{"compound": "amorphous In3GaZn2O8 capped with amorphous Al2O3", "system": "Ga atom (bonded to 6 O at 1.87 to 2.28 Å; 3.1 Å from the defect's centre; at the interface) at an O vacancy (charge 0; 2.8 Å into the amorphous In3GaZn2O8 from the interface) in a stack", "method": "PBEsol ΔSCF on HSE06 geometries", "remark": "atoms' shifts narrowly missed their lab check; one small model of the interface; includes a wider rearrangement of the stack; not converged with the cell's size", "core-level Ga 2p binding-energy shift (relative to the same atom without the defect) [eV]": 0.29, "initial-state part of the Ga 2p shift (relative to the same atom without the defect) [eV]": 0.27}
{"compound": "clean (110) surface of GaAs following HF adsorption to a coverage of 0.7 molecules/nm²", "system": "cell area 1.35 nm²", "method": "r²SCAN+rVV10", "remark": "from a provisional projection", "mean ICOHP of the intact back bonds to As before the modification (surface Ga bonded to 1 F of the added atoms) [eV]": -5.45, "mean ICOHP of the intact back bonds to As after the modification (surface Ga bonded to 1 F of the added atoms) [eV]": -4.85}
{"compound": "an isolated pair of neutral Ag and Pb atoms", "system": "lowest electronic state found, positive if the Pb end is positive", "method": "scalar-relativistic r²SCAN", "dipole moment (0.4 Å apart) [D]": 1.23, "dipole moment (0.45 Å apart) [D]": -0.46, "dipole moment (0.5 Å apart) [D]": -0.74, "dipole moment (0.6 Å apart) [D]": 2.20, "dipole moment (0.7 Å apart) [D]": 1.41, "dipole moment (0.8 Å apart) [D]": 1.09}
{"compound": "non-crystalline InGaZnO4", "system": "nearest metal to an H on metal at an O vacancy holding two H (charge +2)", "method": "r²SCAN ΔSCF", "remark": "not checked against measurements; a learned potential made the glass; some sites aren't minima in HSE06", "scatter (1σ) of the core-level In 3d binding-energy shift (over 4 sites where that is In) [eV]": 0.25}
{"compound": "amorphous In-Ga-Zn oxide (In:Ga:Zn = 2:2:1)", "system": "O atom (of a hydroxyl; neighbours Ga at 1.89 Å (which has 4 O), Zn at 2.15 Å (5 O); H at 0.967 Å; 0.97 Å from the defect) at interstitial H (charge +1; as a hydroxyl; nearest metals Ga at 2.3 Å, Zn at 2.6 Å, Ga at 2.9 Å, In at 3.1 Å and Ga at 3.2 Å)", "method": "LAK on r²SCAN geometries", "remark": "such values missed their lab check; a learned potential made the glass; includes a lasting rearrangement of the glass", "quadrupole coupling C_Q of ¹⁷O [MHz]": 7.25, "field-gradient asymmetry η": 0.88}
{"compound": "CO2 adsorbed on Rh(111) precovered with 9.9 O per nm²", "system": "1.01 nm² cell", "method": "optB88-vdW//rev-vdW-DF2", "remark": "the same calculation in rev-vdW-DF2 missed its lab check on clean surfaces; the search may have missed a lower arrangement of the layer", "adsorption energy (negative if bound) [eV]": -0.29, "change in adsorption energy from the clean surface (positive if weaker) [eV]": -0.06}
{"compound": "SiFI2(ads) → SiFI(ads) + I(ads) on Si-terminated NbSi2(10-12)", "method": "harmonic transition-state theory on r²SCAN+rVV10//rev-vdW-DF2", "remark": "the same calculation in rev-vdW-DF2 missed its lab check on barriers; the saddle has no imaginary mode on a rigid slab; the barrier may be too low, as DFT didn't follow the whole path", "log10 of the forward rate constant in s⁻¹ (200 °C)": 12.3, "log10 of the forward rate constant in s⁻¹ (300 °C)": 12.3, "log10 of the forward rate constant in s⁻¹ (400 °C)": 12.3, "log10 of the backward rate constant in s⁻¹ (300 °C, per site at unit coverages)": 7.2}
{"compound": "the reaction SiH3* → SiH2* + H* on Si-terminated TiSi(210) (axes b < c < a)", "method": "harmonic transition-state theory on r²SCAN+rVV10//rev-vdW-DF2", "remark": "the same calculation in rev-vdW-DF2 missed its lab check on barriers", "log10 of the forward rate constant in s⁻¹ (200 °C)": 10.8, "log10 of the forward rate constant in s⁻¹ (300 °C)": 11.2, "log10 of the forward rate constant in s⁻¹ (400 °C)": 11.6, "log10 of the backward rate constant in s⁻¹ (300 °C, per site at unit coverages)": 11.9}